{"compound": "Si28B6P4O75 model of BPSG with three B and two P for every 14 Si", "system": "reaction B-O + H2 → B-H + H-O of one molecule with one B-O bond, reactant state with the molecule adjacent to one representative 1.35 Å bond, target B linked to 3 O, leaving-group O linked to 1 B and 1 Si at 149° to that bond", "method": "r2SCAN+rVV10", "remark": "the glass is a bond-switching model", "distance between the attacked B and the leaving O [Å]": 1.35, "d(B–H) between the attacked atom and the attacking atom from the molecule [Å]": 3.02, "r(attacking H···transferred H) [Å]": 0.75, "O···H distance (leaving atom to transferred atom) [Å]": 2.90}